r2SCAN+rVV10 gives RhInSb (F-43m, cubic) a theoretical band gap of 0.00 eV.